Computed values

When Cu2InSb (space group P-6m2, no. 187) is calculated with PET-MAD-S 1.6 (machine-learned potential), the formation energy per atom is -0.03 eV atom⁻¹.